1. the gas-phase dissociative electron attachment e⁻ + Si2H5 → SiH2 + SiH3⁻: PBE0-D3(BJ)//ωB97X-D3(BJ) (remark: not checked against measurements) thermochemical threshold E_th(0 K) 1.29 eV
2. antipolar orthorhombic (Pbca) Hf0.5Zr0.5O2 with Pb on 6.25% of the cation sites and compensating vacancies on 3.12% of the O sites, stress-free, one quasi-random Hf15Zr15Pb2O62 cell: r²SCAN (remark: not checked against measurements) calculated band gap E_g (counting any defect levels) 3.41 eV
3. adsorbed PF3 on Ni/Si-terminated NiSi(111): optB88-vdW//rev-vdW-DF2 (remark: the same calculation in rev-vdW-DF2 missed its lab check) adsorbate binding energy (negative = attractive) -0.81 eV, formation energy taking HF(g), PH3(g) and H2(g) as reference states -2.35 eV
4. SiOCH, modeled as methylated amorphous SiO2 with 2.8 Si-CH3 and 1.4 OH per nm², reaction [C4H9O3P]H* + RuO4 → [C4H9O3P]ORuO2(OH)* at a full inhibitor layer of butylphosphonic acid (bound by BuPO3H2 + OH* → PC4H10O3* + H2O; 0.7 per nm²), 1.45 nm² supercell: r²SCAN+rVV10 (remark: one patch of a glass that a learned potential made; the slab may have a lower form) r‡(H–O) for the reacting atoms 1.19 angstrom, r‡(C–O) for the reacting atoms 2.51 angstrom, r‡(C–H) for the reacting atoms 1.39 angstrom
5. 5-fold site on the GaF3(01-12) surface, ligand transfer F* + Al(CH3)3 → CH3* + AlF(CH3)2, which hands CH3 to a top Ga atom (originally bonded to 5 F), 2.01 nm² surface cell: rev-vdW-DF2//r²SCAN+rVV10 (remark: not checked against measurements; a ligand has nearly transferred in the adsorbed state) adsorption energy before reaction (negative if bound) -2.24 eV
6. hydroxylated bixbyite In2O3(111), with 3.4 bridging OH per nm², C atom (in C9H24HfN3; bonded to 2 H, N and C; one of 3 alike) of the adsorbed product of the step O-H* + Hf(NEtMe)4 → O-Hf(NEtMe)3* + HNEtMe, coverage 0.56 per nm²: r²SCAN+rVV10 (remark: the product may have lower forms) distance from C to its nearest bonded H neighbour 1.09 angstrom, longest C–H bond length 1.10 angstrom, bond length d(C-N) 1.47 angstrom, r(C-C) 1.52 angstrom, z − z(top heavy atom of the adsorbate-free surface) 2.0 angstrom
7. c-Ge (Fd-3m) at a substitutional Sb doping level of 2.0×10²⁰ cm⁻³ (atomic fraction 0.463%), neutral dopants in a periodic supercell, undoped r2SCAN lattice parameters, without SOC, CBM taken at L: r²SCAN (remark: the same calculation in HSE06 missed its lab check) ΔE_BM (pristine host, rigid-band model, equal electron density) 0.300 eV, optical effective mass for the same electron doping modeled by a rigid Fermi-level shift in the undoped host 0.135 mₑ, unscreened ħω_p (undoped host, rigid bands, same electron concentration) 1.44 eV
8. hydrogenated amorphous silicon carbonitride (SiCN:H) with 39% H (modelled as Si36N22C28H54), one CH4 molecule, at one cell's bottleneck, centred 1.97 Å from the nearest atom of the undisturbed glass, closest contact H to H 1.70 Å: transition-state theory on r²SCAN+rVV10 (remark: not checked against measurements; the glass is a bond-switching model; uncertain by an order of magnitude or more; a real film may be far more permeable) log10 permeability coefficient (mol m⁻¹ s⁻¹ Pa⁻¹) for that cell at 25 °C, dilute gas -28.7, log10 permeability coefficient (mol m⁻¹ s⁻¹ Pa⁻¹) for that cell at 200 °C, dilute gas -23.7, log10 permeability coefficient (mol m⁻¹ s⁻¹ Pa⁻¹) for that cell at 400 °C, dilute gas -21.2
9. amorphous oxide with a metal composition of In:Ga:Zn = 1:4:1, In atom (bonded to 5 O; to 6 O without the defect; 2.46 Å from the defect) at an O vacancy holding two H (charge 0; as two H on metals; the missing O was bonded to 1 In and 2 Ga; nearest metals Ga at 2.1 Å, Ga at 2.4 Å, In at 2.5 Å, Ga at 2.9 Å and Ga at 3.3 Å): HSE06 on r²SCAN geometries (remark: such values missed their lab check, which had only other elements; a learned potential made the glass) quadrupole coupling constant C_Q of ¹¹⁵In 279 MHz
10. H:Si0.5Ge0.5(100)-2×1 with both atoms of every dimer singly H-terminated, band of the bend of GeH bonded to Ge and two Si (mixed with the bend of GeH bonded to three Si; 2 modes per cell) at the reacting site before the step Si-H* + MoO2Cl2 → Si-MoO2Cl* + HCl, cell area 1.2 nm²: r²SCAN+rVV10 (remark: one random arrangement of the alloy) harmonic frequency ω of the band's lowest-frequency mode 561 cm^-1, position of the band's highest-lying mode in the harmonic approximation 567 cm^-1
11. sinoite (Si2ON2), sodium-on-silicon substitution, optimal growth conditions for doping, Na at -1.18 eV and Si at -1.6 eV on a chemical-potential scale where the pure elements are 0: r²SCAN with HSE06 band edges (remark: not converged with the cell's size; an unsure finite-size correction; not checked against measurements) defect formation energy ΔH_D,q (q = -3, E_F = E_V) 17.10 eV
12. the gas-phase reaction Al(CH3)3 + Si(NH2)4 → Al(NHSi(NH2)3)(CH3)2 + CH4, second reactant: a molecular model of an amino group; surface modeled: silicon nitride: transition-state theory with Eckart tunneling on PW6B95-D3(BJ)//ωB97X-D3(BJ) (remark: not checked against measurements) log₁₀ of the second-order rate constant (cm³ molecule⁻¹ s⁻¹) in the infinite-pressure limit at 100 °C -16.3, log₁₀ of the second-order rate constant (cm³ molecule⁻¹ s⁻¹) in the infinite-pressure limit at 200 °C -16.0, log₁₀ of the second-order rate constant (cm³ molecule⁻¹ s⁻¹) in the infinite-pressure limit at 300 °C -15.7, log₁₀ of the second-order rate constant (cm³ molecule⁻¹ s⁻¹) in the infinite-pressure limit at 400 °C -15.5
13. pristine AlN(10-10), C atom (bonded to 2 O and C, and to N of the surface) of intact adsorbed acetic acid, at a coverage of 1.08/nm²: r²SCAN+rVV10 (remark: at best metastable, as a reacted form is lower) bond length d(C-O) 1.41 angstrom, r(C-C) 1.52 angstrom, bond length between adsorbate C and surface N 1.53 angstrom, z − z(top heavy atom of the adsorbate-free surface) 1.5 angstrom
14. AlSb (#216), Shockley partial with its Burgers vector at 90° to the dislocation line, Burgers vector 1/6⟨112⟩, line along ⟨110⟩, glide plane (111), core structure: glide set, with the double-period reconstruction, dipole array with cores 21 Å apart: r²SCAN (remark: not checked against measurements) E_core (r_c = b, mean of Al and Sb cores) 0.158 eV/Å, total energy per unit length of dislocation line, E_core + E_el + E_SF, Al/Sb core average 0.461 eV/Å, prelogarithmic energy factor 0.138 eV/Å, excess volume per unit length, mean of the Al and Sb cores 0.1 Å³/Å
15. amorphous oxide with a metal composition of In:Ga:Zn = 3:1:2, O atom (of a hydroxyl; neighbours Ga at 1.89 Å (which has 4 O), In at 2.13 Å (5 O); H at 0.977 Å; 0.98 Å from the defect) at interstitial H (charge -1; as a hydroxyl; nearest metals Ga at 2.4 Å, In at 2.6 Å, In at 2.7 Å, Zn at 3.3 Å and In at 3.6 Å): r²SCAN (remark: such values missed their lab check; a learned potential made the glass; it may ionize in a larger cell; metals trap two of the electrons, and in HSE06 such forms are almost never as stable as charge +1) ¹⁷O quadrupolar coupling constant C_Q 7.74 MHz, EFG asymmetry parameter η 0.69
16. the reaction CCCCC* → CCC* + C2* on Ir(211): harmonic transition-state theory on RPBE//rev-vdW-DF2 log10(k_f/s⁻¹) at 200 °C -2.2, log10(k_f/s⁻¹) at 300 °C 0.4, log10(k_f/s⁻¹) at 400 °C 2.2, log10 of the reverse rate constant in s⁻¹ at 300 °C, per site at unit coverages -2.6
17. 3-atom Ag cluster on clean Si(100), p(2×2) asymmetric-dimer reconstruction, minimum-energy surface-parallel geometry: r²SCAN+rVV10 (remark: may include a change of the surface itself) shortest Ag-Ag bond length in the cluster 2.73 angstrom, closest contact with a surface Si atom 2.49 angstrom, cluster charge by Bader (QTAIM) partitioning 0.05 e, m_s of the cluster (Hirshfeld, net) 0.0 Bohr magnetons, E_adh (vs. isolated cluster at its as-adsorbed geometry, positive if bound) 6.03 eV
18. InGaZnO4 in the amorphous state, O atom (bonded to 1 In and 2 Ga; 3.58 Å from the defect) at interstitial H (charge +1; as a hydroxyl; nearest metals Zn at 2.2 Å, Ga at 2.3 Å, In at 2.4 Å, In at 2.6 Å and Zn at 2.7 Å): r²SCAN (remark: not checked against measurements; a learned potential made the glass; without the cell's charged background, about 0.2 eV higher per unit of positive charge; with the core hole its sign may differ) O 1s BE shift (initial state only) vs. mean O BE of the defect-free film 0.44 eV, O 1s binding energy shift in the initial-state approximation, relative to the same atom without the defect 0.19 eV
19. layer-ordered wurtzite GaN with Sc on 41.7% of cation sites, filling one basal plane after the next adjacent one, mechanically free, Ga28Sc20N48 cell, lowest of the unconstrained pathways found for reversing the polarization of 48 formula units: GGA-PBEsol (remark: not checked against measurements) polarization reversal barrier 67.0 meV per formula unit
20. N on O's site in amorphous In-Zn oxide (In:Zn = 5:1), at an O site originally bonded to Zn at 1.87 Å, Zn at 1.91 Å, In at 2.03 Å, Fermi level at the conduction band minimum, against ½N2 and ½O2: r²SCAN (remark: a learned potential made the glass; not checked against measurements, and a related check on crystals missed; a single hole may be bound too weakly; one site in one model) ΔE_f (charge 0) 4.44 eV
21. β-Ga2O3 (C2/m), Fe on Ga's site, on the Ga site with 6 O neighbours at a mean 2.00 Å, net spin 4 μB at charge +1 and 5 μB at charge 0: r²SCAN (remark: the spin is unsure; such values missed their lab check) effective mode energy in charge state +1, one-dimensional +1/0 configuration coordinate 38 meV, lattice relaxation energy in charge state 0, starting from the relaxed structure of charge state +1 1.05 eV, S_HR in charge state 0, from the geometry of charge state +1 23, effective mode energy in charge state 0, one-dimensional +1/0 configuration coordinate 39 meV, full width at half maximum of the emission band at 0 K for electron capture at charge +1 0.57 eV
22. the reaction Ta(N(CH3)2)5(g) + 3/2 [AlI3]2(g) + 2 H2(g) → Al3Ta(s) + 5 CH3NCH2(g) + 9 HI(g): r²SCAN+rVV10//rev-vdW-DF2 (remark: this method missed its lab check, putting depositions too far uphill) electronic reaction energy ΔE_r 16.56 eV, reaction free energy at 200 °C with each gas at 1 bar 8.51 eV, reaction free energy at 300 °C with each gas at 1 bar 7.08 eV, reaction free energy at 400 °C with each gas at 1 bar 5.65 eV
23. amorphous In-Zn oxide (In:Zn = 1:3), Zn atom (bonded to 4 O; 3.15 Å from the defect) at interstitial H (charge -1; as H on metal; nearest metals Zn at 1.7 Å, Zn at 1.7 Å, Zn at 2.6 Å, In at 3.0 Å and Zn at 3.1 Å): r²SCAN (remark: such values missed their lab check; a learned potential made the glass; usually not the lowest form at this charge; includes a lasting rearrangement of the glass) nuclear quadrupole coupling constant C_Q of ⁶⁷Zn -14.9 MHz, EFG asymmetry parameter η 0.43
24. Cu (111), bare, NH3 adsorbed on a full inhibitor layer of aniline (bound by aniline → C6H6N* + ½ H2; 5.4 per nm²), in-plane cell area 1.48 nm², pressure of the gas 10 Pa: transition-state theory on optB88-vdW//r²SCAN+rVV10 (remark: r2SCAN+rVV10 missed its lab check on layers' densities and losses; the reference surface relaxed to a lower form) log₁₀ of the equilibrium fractional surface coverage of the undissociated molecule at 250 °C, reactions excluded -12.8
25. reaction Ti(CH3)2Cp2* → Ti(cyclo[CCHCHCHCH])(CH3)2(Cp)* + H* on Si-terminated C54-TiSi2(111) precovered with 17.6 Ti per nm², surface cell area 1.82 nm²: harmonic transition-state theory on rev-vdW-DF2 (remark: this method missed its lab check on clean surfaces' barriers; the program warned about an electronic state; the barrier may be too low, as DFT didn't follow the whole path; may be too fast, as any rise to the separated fragments isn't counted) log10 of the reactive sticking probability at 300 °C 0.0
26. second transition state in the aqueous cleavage of the Si-O bond of Si(OH)3-OAl(OH)2(H2O) (a cluster model of a silicate of Al) by HF with H3O⁺, 3 further explicit waters, etchant at 1 mol/L, its parts already together, associative path; at this point: H transfer: B3LYP-D4/C-PCM d(Si–O) for the bond to the leaving group 1.775 angstrom, magnitude of the imaginary frequency ν‡ 614 cm^-1
27. unsupported 3-cation-layer (111) slab cleaved from ferroelectric o-HfO2 (Pca21), in-plane variable-cell relaxation, area A taken as cut, bare surfaces, polar axis ∥ [001]: r²SCAN+rVV10 (remark: not checked against measurements; the k-mesh can miss a band edge) ionization potential of the positively poled surface 6.11 eV, VBM depth below the vacuum level of the negative polar face 7.50 eV, EA (positive polar face) 2.16 eV, electron affinity of the negative polar surface 3.55 eV, calculated band gap E_g (counting any surface states) 3.95 eV
28. Mo(110) with one Mo atom 4.4 Å below the surface replaced by F, F shifts off the site during geometry optimization: BEEF-vdW on rescaled rev-vdW-DF2 geometries (remark: the same calculation in rev-vdW-DF2 missed its lab check on pure metals) ΔE for host + HF(g) → host with F replacing one Mo + ½ H2(g) + Mo(s) 3.83 eV
29. LuAgSn (P63mc), r2SCAN structure: r²SCAN ballistic conductance per unit area across the (0001) plane 0.0836 ×10¹⁵ S/m², ballistic conductance per unit area across the (10-10) plane 0.136 ×10¹⁵ S/m², ballistic conductance per unit area across the (11-20) plane 0.140 ×10¹⁵ S/m², ballistic conductance per unit area across the (10-11) plane 0.127 ×10¹⁵ S/m²
30. the gas-phase dissociative ionization e⁻ + ZnH(NEt2) → Zn(NEt2)⁺ + H + 2 e⁻: r²SCAN-D4//ωB97X-D3(BJ) (remark: not checked against measurements) thermochemical threshold E_th(0 K) 10.42 eV
31. GaN, hydrogen interstitial, charge +1, C3v symmetry, local vibrational mode: the 2nd highest of 2, mostly of atoms other than the defect's H, 2-fold degenerate, in a phonon gap: PBEsol at r²SCAN's lattice (remark: its lab check passed, but had no case like this) harmonic wavenumber ν̃ 490 cm^-1
32. the gas-phase dissociative electron attachment e⁻ + Ir(MeCp)(CO)2 → Ir(MeCp)(CO)⁻ + CO: B2GP-PLYP-D3(BJ)//ωB97X-D3(BJ) (remark: not checked against measurements) thermochemical threshold E_th(0 K) 1.45 eV